Compound  Symmetry  Theory  Heat of formation [eV per atom]  expt.
Cs2SiF6  #225  PET-MAD-S 1.6+D3(BJ) (machine-learned potential)  -3.48  formation enthalpy = -3.226 eV/atom (298 K)
Ag-In compound Ag7In  #47  PET-OMAD-S (machine-learned potential)  -0.01  -